Calculated properties

When BOC(CH3)(CHC(CH3)(O))* on Ru(0001) is calculated with rev-vdW-DF2 (remark: some starts fell apart, so it may be short-lived), the shortest bond from adsorbate B to surface Ru is 2.12 Å, the shortest bond from adsorbate C to surface Ru is 2.15 Å, the shortest bond from adsorbate O to surface Ru is 2.04 Å, the B-O bond length within the adsorbate is 1.36 Å, the longest O-C bond length within the adsorbate is 1.49 Å and the longest C-C bond length within the adsorbate is 1.51 Å.